Computed values

* hexagonal Bi<sub>2</sub>Cr<sub>3</sub>Mn<sub>3</sub> [P-6m2]: LAK (remark: doubtful) magnetic moment 1.1 μB per atom